* α-cristobalite SiO2(101) with NH2 at an areal density of 4.9 × 10¹⁴ cm⁻², reaction N-H* + BCl3 → N-BCl2* + HCl (first ligand exchange), 1.63 nm² surface cell: rev-vdW-DF2//r2SCAN+rVV10 (remark: r2SCAN+rVV10 missed its lab check on barriers; the surface is metastable, as it has a lower form) E_act (adsorbed reactants → TS) 0.63 eV, energy of the transition state with respect to the infinitely separated reactants -0.90 eV, reverse barrier height measured from the adsorbed product state 0.17 eV, overall activation energy (maximum energy increase from any state to any later state, including desorption) 1.00 eV